{"formula": "O vacancy with added 2 H near the interface of SiO2 on relaxed Si0.5Ge0.5(001)", "case": "in the amorphous SiO2, 0.0 Å away from interface 1", "xc": "HISS", "remark": "one site in one model; not checked against measurements", "reaction energy ΔE of passivation by atom exchange with H2 molecules, for a Fermi level in the middle of the Si0.5Ge0.5 band gap (ΔE < 0 if exothermic) [eV]": -0.07}